Computed values

Task: estimate the DFT (r2SCAN) result for monoclinic F4Fr2O2Os (space group C2/m).
Answer: CBM effective mass 6.00 m0

Q: What does r2SCAN+rVV10 give for cubic Br6Fr2HoLi (space group Fm-3m)?
A: The CBM effective mass is 1.40 m0.